Within HSE06, MgAg2SnS4 (P-42m) is found to have a calculated band-gap energy of 1.63 eV. Within PBEsol, calcium metavanadate (C2/m) (+0.5% uniaxial strain along [001]) is found to have a total (electronic + ionic) dielectric constant of 10.9. Measurements on unstrained CaV2O6 (monoclinic, C2/m) find a static permittivity of 10.2 (ceramic, microwave frequency, 95.5% dense). TaBSe (R-3m) was studied in r2SCAN, where its DOS within ~0.2 eV of E_F equals 0.170 states/eV per atom. Within PBEsol, FrCsAt2 (P4/mmm) (-0.8% biaxial strain in the (001) plane) is found to have a strain energy per atom of 0.498 meV atom⁻¹ and a mean in-plane stress σ_∥ (positive = tensile) of -0.201 GPa. Ag2Te2Se (C2/m) was studied in r2SCAN, where its lowest q = 0 optical phonon frequency ν_opt (minus sign if imaginary) equals 42.58 cm-1. InSbTe3 (Cmc2_1) was studied in LDA, where its mean atomic volume equals 31.2 Å³ per atom. Within optB88-vdW, MgHgO2 (R-3m) is found to have a bulk modulus of 91 GPa. Within PBEsol, Ti2CuGe (P4/mmm) is found to have a c13 of 132.7 GPa, a c33 of 203.4 GPa, a c44 of 106.6 GPa, a Poisson's ratio (Hill) of 0.340, a polycrystalline longitudinal elastic wave velocity v_l of 5.627 km s⁻¹ and a polycrystalline transverse sound velocity of 2.770 km s⁻¹. Within PBEsol, WAlSe2S2 (Cmmm) is found to have a formation energy per atom of -0.48 eV atom⁻¹. Mg2ScNbO6 (Fm-3m) was studied in MACE-MPA-0 (machine-learned potential), where its formation energy per atom equals -2.50 eV atom⁻¹. Within LDA, MgTl2SiSe4 (I-42m) (-1% biaxial strain in the (001) plane) is found to have a mean atomic volume of 24.1 Å³ per atom. Within PBEsol, Cs2TeCl4Br2 (I4/mmm) is found to have a calculated band-gap energy of 2.16 eV. Fe3Pt6MnNi2 (C2/m) was studied in PBEsol+DMFT (remark: not the ground state), where its highest long-lived on-site d-electron moment in the paramagnetic (PM) phase equals 3.794 μB and its max. d-shell μ_inst equals 3.923 μB. Within r2SCAN, HfPt2Ga (P6_3/mmc) is found to have a DOS within ~0.2 eV of E_F of 0.384 states/eV per atom. TaMo7 (P4/mmm) was studied in HISS+SOC, where its mean atomic volume equals 15.6 Å³ per atom. Nb3S5Se (P3m1) was studied in LDA (remark: doubtful: it includes the strain energy of another functional's geometry), where its formation energy per atom equals -1.13 eV atom⁻¹. Within r2SCAN, trirutile-type nickel tantalate is found to have a formation energy per atom of -2.69 eV atom⁻¹. PtPdAgIn (Pmmm) was studied in HSE06 (remark: without LO-TO splitting), where its highest-frequency Γ mode without LO–TO splitting equals 187 cm-1. Ti2Ru3In (P4/mmm) was studied in HSE06 (remark: without LO-TO splitting), where its highest-frequency Γ mode without LO–TO splitting equals 361 cm-1. CsBe4P3 (P4/mmm) was studied in PBEsol (remark: without LO-TO splitting), where its highest-frequency Γ mode without LO–TO splitting equals 609 cm-1. Cs2ZnGeTe4 (I-42m) (on the lattice of Cs2ZnSnTe4) was studied in r2SCAN+SOC, where its calculated minimum direct energy gap equals 1.376 eV. Pb2TeBr2 (R-3m) was studied in rVV10, where its directionally averaged hole effective mass (harmonic mean) equals 0.640 mₑ, its VRH shear modulus G equals 11.51 GPa, its polycrystalline Young's modulus (Hill) equals 29.81 GPa, its c11 equals 46.58 GPa and its c12 equals 15.33 GPa. Cd2Si2PSbAs2 (C2) (-1% uniaxial strain along [010]) was studied in r2SCAN+D4+SOC, where its strain energy per atom equals 0.496 meV atom⁻¹ and its uniaxial stress σ (positive in tension) equals -0.645 GPa. CaCu2Al (P63/mmc) was studied in r2SCAN, where its ab-plane electron-phonon resistivity at 300 K equals 4.856 μΩ·cm, its phonon contribution to the c-axis resistivity at 300 K equals 22.98 μΩ·cm, its λ_e-ph equals 0.280 and its electron MFP at 300 K equals 16.36 nm. AuAs (Cmcm) (on the lattice of AuSb) was studied in HSE06 (remark: doubtful: it relaxed to a cell whose proportions differ from the given one's by over 8%), where its calculated band-gap energy equals 0.00 eV. Within r2SCAN, Ti4Al (I4/m) is found to have a DOS within ~0.2 eV of E_F of 1.219 states/eV per atom, a Drude ħω_p (rms average over x, y and z) of 2.906 eV, an unscreened plasma energy in the basal plane of 3.063 eV, a free-carrier plasma energy in the c direction of 2.565 eV, a direction-averaged ρλ of 12.75 10⁻¹⁶ Ω m² and a basal-plane resistivity scaling figure of merit (ρ_0λ) of 11.55 10⁻¹⁶ Ω m². Within HISS, orthorhombic perovskite SZO (Pnma) (+2.25% shear strain between [010] and [100]) is found to have a calculated band-gap energy of 6.11 eV. BaNbNO2 (P4mm) (on the lattice of SrNbNO2) was studied in TPSSh, where its calculated minimum direct energy gap equals 2.944 eV. Within PBEsol, Ti2HfC3 (Immm) is found to have a bulk modulus of 257 GPa. Within HSE06, D019 Ni3In (remark: doubtful) is found to have a mean atomic volume of 13.1 Å³ per atom. Ca6Ni3Pd2Rh (Immm) was studied in r2SCAN-L, where its formation energy per atom equals -0.24 eV atom⁻¹. MoCrN (P4/nmm) was studied in OFR2, where its formation energy per atom equals -0.39 eV atom⁻¹.